First-principles data

r2SCAN+rVV10 predicts that Cl4Cs2F2Mn [I4/mmm] has a volume of 26.3 Å³/atom.